Task: estimate the DFT-PBEsol result for a neutral Sb interstitial in Ca3Bi2Sb [P-31m] (36-atom cell, from the pure elements) (remark: doubtful).
Answer: ΔEf 0.59 eV

Task: estimate the MS0 result for RhPt3Al4 [R3].
Answer: D(E) averaged from about 0.4 eV below to about 0.4 eV above EF 0.417 states/eV per atom

Task: estimate the mBEEF result for Hf3ZrS4Te4 [Pm].
Answer: D(E) averaged from about 0.4 eV below to about 0.4 eV above EF 0.146 states/eV per atom

Q: What does HISS give for a neutral zirconium-on-palladium antisite defect (ZrPd) in Zr2PdS4 [I41/amd, tetragonal] (28-atom cell)?
A: The computed HOMO-LUMO gap is 0.000 eV.

Task: estimate the DFT (r2SCAN) result for a neutral vacant tin site (VSn) in Pd8AuSn6 [R-3, rhombohedral] (30-atom cell).
Answer: average outward movement of the atoms coordinating the defect site -0.028 angstrom and largest atomic shift in the host crystal 0.397 angstrom

Task: estimate the optB88-vdW result for Ge substituting for B (site 2 of 2) in LiZnBO3 [P-1] (1 in 8).
Answer: total spin magnetic moment of the cell 1 μB and largest on-site spin moment 0.425 μB

Q: What does SevenNet-l3i5 (machine-learned potential) give for a neutral vacant selenium site (VSe) (site 2 of 6) in Cd4SSe3 [Pm, monoclinic] (32-atom cell, from the pure elements)?
A: The ΔEf is 2.65 eV.

Task: estimate the DFT (r2SCAN) result for a neutral arsenic-on-palladium antisite defect (AsPd) (12-fold site) in ZrPd5As [P4/mmm, tetragonal] (28-atom cell, from the pure elements).
Answer: ΔEf 1.41 eV

Task: estimate the rMS-RPBEl result for a Rh3In(100) slab [Pmmn, orthorhombic] (4.5 Å film) (remark: doubtful: it includes the strain energy of another functional's geometry).
Answer: E_surf 1.35 J m-2

Q: What does SOGGA give for a substitutional gallium impurity at the aluminum site (GaAl) (site 1 of 5) in MgLa2Al7 [P-4m2, tetragonal] (1 in 28)?
A: The D(E) averaged from about 0.4 eV below to about 0.4 eV above EF is 0.452 states/eV per atom.

Q: What does hybrid DFT (HSE06) give for a Cd2ZnTe3(010) slab [Cc, monoclinic] (6.7 Å film)?
A: The E_surf is 0.26 J m-2.

Task: estimate the hybrid DFT (HSE06) result for a Ba2SeH2(10-11) slab [P-3m1, trigonal] (10.4 Å film).
Answer: E_surf 0.64 J m-2